DFT results

Compound, System, Theory, Remark, Result
a-In–Ga–Zn–O with cation ratio In:Ga:Zn = 1:3:6, "O atom (bonded to 2 Ga and 1 Zn; to 2 Ga and 2 Zn without the defect; 2.47 Å from the defect) at an O vacancy (charge 0; the missing O was bonded to 1 Ga and 3 Zn; nearest metals Ga at 1.6 Å, Zn at 1.6 Å, Zn at 2.1 Å, Zn at 2.4 Å and Ga at 3.4 Å)", r2SCAN, "such values missed their lab check; a learned potential made the glass; the sign means little, as η is near 1", quadrupole coupling C_Q of ¹⁷O -3.41 MHz; field-gradient asymmetry η 0.93
amorphous ternary oxide containing indium and gallium in a mole ratio of 2 to 1, "In atom (with a share of the trapped electrons; neighbours O at 2.07, 2.12 and 2.21 Å; nearest metal Ga at 2.58 Å; 1.93 Å from the defect) at an O vacancy holding one H (charge -1; as H on metal; the missing O was bonded to 2 In and 2 Ga; nearest metals In at 1.9 Å, Ga at 1.9 Å, Ga at 2.1 Å, In at 2.6 Å and Ga at 3.5 Å)", r²SCAN ΔSCF, "not checked against measurements; a learned potential made the glass; metals trap two of the electrons, and in HSE06 such forms are almost never as stable as charge +1; without the cell's charged background, about 0.2 eV higher per unit of positive charge", core-level In 3d binding-energy shift (relative to its element's mean in the defect-free film) -0.36 eV
regular silicon-silicon bond with extra chlorine close to the interface between SiO2 and Si(001) (model 2), distance from interface 1 into the Si: 1.9 Å, HSE06, one site in one model; the defect moves or rebonds away from this site; its rebonding leaves an atom further out short of a bond; this method missed its lab check, isotropic Si-29 hyperfine coupling of the atom with the most spin (charge state 0) -244.0 MHz
Ni(iPr-amd)2 adsorbed on Al-terminated NiAl(100), "iPr-amd: N,N'-diisopropylacetamidinate", detailed balance with unit sticking on r²SCAN+rVV10//rev-vdW-DF2, "the same calculation in rev-vdW-DF2 missed its lab check on binding energies; an adsorbed state has a lower form, perhaps behind a barrier; some starts fell apart, so it may be short-lived", log10 of the desorption rate constant in s⁻¹ (200 °C) 8.2; log10 of the desorption rate constant in s⁻¹ (300 °C) 10.1; log10 of the desorption rate constant in s⁻¹ (400 °C) 11.4